Computed values

gaseous Hf(OMe)4(PMe3)⁺, doublet, cation of: tetramethoxo(trimethylphosphine)hafnium by ωB97X-D3(BJ) → zero-point energy 7.654 eV
gaseous MgCp(vinyl)⁺, doublet, cation of: (cyclopentadienyl)(vinyl)magnesium by ωB97X-D3(BJ) → zero-point energy 3.364 eV
gaseous Cr(C6H6), name: (benzene)chromium by ωB97X-D3(BJ) → zero-point energy 2.784 eV
gaseous SbCl3(OMe2)⁻, doublet, in loosely held pieces, anion of: trichloro(dimethyl ether)antimony by ωB97X-D3(BJ) → zero-point energy 2.273 eV
gaseous BCl2(iPr-amd)⁻, doublet, anion of: dichloro(N,N'-diisopropylacetamidinato)borane by ωB97X-D3(BJ) → zero-point energy 6.816 eV
gaseous V(O)Et3⁻, doublet, anion of: triethyloxovanadium by ωB97X-D3(BJ) → zero-point energy 5.269 eV
gaseous AsCl2(OiPr)⁺, doublet, cation of: dichloro(isopropoxy)arsine by ωB97X-D3(BJ) (remark: the ion is at best metastable) → zero-point energy 2.771 eV
gaseous CoF(iPr-amd)⁺, quintet, cation of: (N,N'-diisopropylacetamidinato)fluorocobalt by ωB97X-D3(BJ) (remark: a ground state's spin is unsure) → zero-point energy 6.719 eV
gaseous P(NEtMe)2(OH)⁺, doublet, cation of: bis(ethylmethylamino)(hydroxy)phosphine by ωB97X-D3(BJ) → zero-point energy 6.545 eV
gaseous W(CO)5(NMe3)⁺, doublet, cation of: pentacarbonyl(trimethylamine)tungsten by ωB97X-D3(BJ) → zero-point energy 4.512 eV
gaseous WF6(thf), name: hexafluoro(tetrahydrofuran)tungsten by ωB97X-D3(BJ) → zero-point energy 3.702 eV
gaseous Cu(nacnac)(OH2)⁺, doublet, cation of: aqua(N,N'-dimethyl-2,4-pentanediiminato)copper by ωB97X-D3(BJ) (remark: a structure keeps a stray imaginary mode) → zero-point energy 5.901 eV
gaseous Fe(CO)4(PMe3)⁺, doublet, cation of: tetracarbonyl(trimethylphosphine)iron by ωB97X-D3(BJ) → zero-point energy 4.088 eV
gaseous SbMe2(NHtBu)⁺, doublet, cation of: (tert-butylamido)dimethylantimony by ωB97X-D3(BJ) → zero-point energy 5.779 eV
gaseous BMe2(NiPr2)⁺, doublet, cation of: (diisopropylamino)dimethylborane by ωB97X-D3(BJ) → zero-point energy 7.459 eV
gaseous SnH3(hmds), name: (bis(trimethylsilyl)amido)trihydridotin by ωB97X-D3(BJ) → zero-point energy 6.853 eV
gaseous Sc(OH)(OiPr)2, name: hydroxodiisopropoxoscandium by ωB97X-D3(BJ) → zero-point energy 5.691 eV
gaseous Sn(Me-amd)2, name: bis(N,N'-dimethylacetamidinato)tin by ωB97X-D3(BJ) → zero-point energy 7.155 eV
gaseous TeCl(OtBu), name: (tert-butoxo)chlorotellurium by ωB97X-D3(BJ) → zero-point energy 3.474 eV
gaseous Ni(vtms)(CO)3, name: tricarbonyl(vinyltrimethylsilane)nickel by ωB97X-D3(BJ) → zero-point energy 4.917 eV
gaseous V(SMe)4⁻, triplet, anion of: tetrakis(methanethiolato)vanadium by ωB97X-D3(BJ) → zero-point energy 4.237 eV
gaseous AsMe2(OtBu), name: (tert-butoxy)dimethylarsine by ωB97X-D3(BJ) → zero-point energy 5.473 eV
gaseous Cr(CO)5(PF3)⁻, doublet, anion of: pentacarbonyl(trifluorophosphine)chromium by ωB97X-D3(BJ) → zero-point energy 1.409 eV
gaseous In(NH2)(NHtBu)2⁻, doublet, anion of: amidobis(tert-butylamido)indium by ωB97X-D3(BJ) → zero-point energy 8.145 eV
gaseous Ti(NCO)(NMe2)3⁺, doublet, cation of: tris(dimethylamido)(isocyanato)titanium by ωB97X-D3(BJ) → zero-point energy 7.070 eV